DFT results

At the r2SCAN meta-GGA level, beryllium incorporated on the zirconium sublattice in t-ZrO2 shows a Bader charge of the Be atom (defect charge +2) of 1.77 e.